Simulation summary

amorphous InGaZnO4, O atom (bonded to 1 In, 1 Ga and 2 Zn; 2.61 Å from the defect) at interstitial H (charge -1; as H on metal; nearest metals Ga at 1.6 Å, Zn at 1.8 Å, Zn at 2.9 Å, Ga at 3.1 Å and Zn at 3.5 Å)
functional: r2SCAN
remark: such values missed their lab check; a learned potential made the glass; usually not the lowest form at this charge; includes a lasting rearrangement of the glass
quadrupole coupling C_Q of ¹⁷O: -1.49 MHz
field-gradient asymmetry η: 0.76